Computed values

compound  space group  case  functional  remark  result
P2Te2Se  -  freestanding sheet  PBEsol  -  electron affinity 3.92 eV
half-Heusler BiCoZr  -  -  PBE  without LO-TO splitting  top optical phonon 210 cm-1
cubic ordered ZnTe0.25Se0.75  P-43m  at 8 GPa  LDA  -  theoretical smallest direct gap 1.047 eV
monoclinic Al3As2Sb  Cm  -  WC  -  hole mass (harmonic mean over directions) 0.212 m_e